{"compound": "YLuRu4Ge2Si2", "space_group": "Amm2, No. 38", "method": "r2SCAN+SOC", "mean density of states in a window of roughly ±0.4 eV centred on E_F [states/eV per atom]": 0.458, "mixing energy relative to YRu2GeSi and LuRu2GeSi in the I4mm structure [meV atom⁻¹]": 1.065}
{"compound": "Pt3AuZn2", "space_group": "P4/mmm, No. 123", "method": "hybrid DFT (HSE06)", "mean density of states in a window of roughly ±0.4 eV centred on E_F [states/eV per atom]": 0.241}